| Crystal | Space group | System | Theory | Remark | Result |
|---|---|---|---|---|---|
| trigonal Pb3C2Ge | #156 | (0001) plane strained biaxially by +1.5%, remaining dimensions unchanged | MACE-MPA-0 (machine-learned potential) | - | strain energy E_s 3.228 meV/atom; average in-plane stress (σ_xx + σ_yy)/2 (tensile > 0) 1.450 GPa |
| hexagonal BN | - | biaxially strained by +1.5% in the (0001) plane | rev-vdW-DF2 | - | strain energy E_s 12.78 meV/atom; average in-plane stress (σ_xx + σ_yy)/2 (tensile > 0) 15.06 GPa |
| orthorhombic HfWO5 | #31 | -1.5% uniaxial deformation along [001] | DFT (r2SCAN) | - | strain energy E_s 2.240 meV/atom; uniaxial stress (+ tensile, − compressive) -3.256 GPa |
| orthorhombic ordered K0.5Rb1.5NiO2 | #38 | biaxially strained by -2.4% in the (001) plane | SevenNet-l3i5 (machine-learned potential) | - | strain energy E_s 3.989 meV/atom; average in-plane stress (σ_xx + σ_yy)/2 (tensile > 0) -1.218 GPa |
| trigonal ordered Cd0.5Zn0.5S | #156 | +1% uniaxial deformation along [11-20] | PET-OMAD-S (machine-learned potential) | - | strain energy E_s 0.426 meV/atom; uniaxial stress (+ tensile, − compressive) 0.618 GPa |
| tetragonal AlBN2 | #115 | biaxially strained by +2% in the (100) plane | DFT (r2SCAN) | - | strain energy E_s 13.18 meV/atom; average in-plane stress (σ_xx + σ_yy)/2 (tensile > 0) 12.87 GPa |
| monoclinic ordered CdS0.5Te0.5 | #8 | biaxially strained by +1% in the (010) plane | DFT-PBEsol | - | strain energy E_s 1.150 meV/atom; average in-plane stress (σ_xx + σ_yy)/2 (tensile > 0) 0.748 GPa |
| rhombohedral ordered CdSe0.25Te0.75 | #160 | biaxially strained by +2% in the (10-10) plane | bond-order (force field) | - | strain energy E_s 5.289 meV/atom; average in-plane stress (σ_xx + σ_yy)/2 (tensile > 0) 1.299 GPa |
| anatase-type SnO2 | I41/amd | +2% uniaxial strain along [001] | DFT (LDA) | - | strain energy E_s 2.059 meV/atom; uniaxial stress (+ tensile, − compressive) 2.646 GPa |
| ZrN | P63/mmc | -0.5% biaxial strain in the (11-20) plane | PET-MAD-S 1.6 (machine-learned potential) | - | strain energy E_s 1.006 meV/atom; average in-plane stress (σ_xx + σ_yy)/2 (tensile > 0) -2.784 GPa |
| Au | Fm-3m | -1.6% uniaxial strain along [001] | EAM (force field) | - | strain energy E_s 0.501 meV/atom; uniaxial stress (+ tensile, − compressive) -0.512 GPa |
| orthorhombic ordered In0.75Ga0.25P0.25Sb0.75 | #25 | biaxially strained by +2.25% in the (001) plane | r2SCAN+D3(BJ)-ATM | - | strain energy E_s 6.945 meV/atom; average in-plane stress (σ_xx + σ_yy)/2 (tensile > 0) 1.511 GPa |
| monoclinic ordered IrGe0.5Si0.5 | #4 | biaxially strained by -1.5% in the (001) plane | DFT-PBE | - | strain energy E_s 5.969 meV/atom; average in-plane stress (σ_xx + σ_yy)/2 (tensile > 0) -4.373 GPa |
| wurtzite ZnTe | P63mc | +1.5% biaxial strain in the (0001) plane | DFT (LDA) | doubtful: it includes the strain energy of another functional's geometry | strain energy E_s 11.03 meV/atom |
| rhombohedral ordered In0.5Ga0.5AlO3 | #146 | biaxially strained by -3.6% in the (10-10) plane | DFT-PBEsol | - | strain energy E_s 31.95 meV/atom; average in-plane stress (σ_xx + σ_yy)/2 (tensile > 0) -14.53 GPa |
| tetragonal BaSr2Sn3O9 | #123 | biaxially strained by -0.8% in the (001) plane | PET-OMAD-S+D3(BJ) (machine-learned potential) | - | strain energy E_s 1.914 meV/atom; average in-plane stress (σ_xx + σ_yy)/2 (tensile > 0) -2.930 GPa |
| trigonal Ge2Si | #156 | -2% uniaxial deformation along [11-20] | PET-OMAD-S (machine-learned potential) | - | strain energy E_s 3.413 meV/atom; uniaxial stress (+ tensile, − compressive) -2.513 GPa |
| monoclinic ordered SnGe1.5Si0.5N4 | #5 | biaxially strained by +2.4% in the (001) plane | MACE-MPA-0+D3(BJ) (machine-learned potential) | - | strain energy E_s 13.82 meV/atom; average in-plane stress (σ_xx + σ_yy)/2 (tensile > 0) 7.255 GPa |
| TiO2(B) | C2/m | -3% biaxial strain in the (001) plane | DFT-PBEsol | - | strain energy E_s 25.56 meV/atom; average in-plane stress (σ_xx + σ_yy)/2 (tensile > 0) -11.18 GPa |
| rhombohedral ZnCdHfGeO6 | #146 | biaxially strained by +1.5% in the (0001) plane | PET-OMat-S (machine-learned potential) | - | strain energy E_s 5.559 meV/atom; average in-plane stress (σ_xx + σ_yy)/2 (tensile > 0) 5.132 GPa |
| ZB InP | - | -1% uniaxial deformation along [110] | Vashishta (force field) | - | strain energy E_s 0.666 meV/atom; uniaxial stress (+ tensile, − compressive) -0.846 GPa |
| wurtzite MgO | P63mc | -2.4% uniaxial strain along [1-100], other dimensions held | MACE-MPA-0+D3(BJ) (machine-learned potential) | - | strain energy E_s 4.512 meV/atom; uniaxial stress (+ tensile, − compressive) -5.119 GPa |
| Sn4S5Se3 | Cm | -4.5% biaxial strain in the (100) plane, other dimensions held | PET-OMAD-S (machine-learned potential) | - | strain energy E_s 31.16 meV/atom; average in-plane stress (σ_xx + σ_yy)/2 (tensile > 0) -5.205 GPa |
| A15 Mo3Si | Pm-3n | -3% biaxial strain in the (110) plane, other dimensions held | CHGNet 0.3.0 (machine-learned potential) | - | strain energy E_s 55.80 meV/atom; average in-plane stress (σ_xx + σ_yy)/2 (tensile > 0) -19.93 GPa |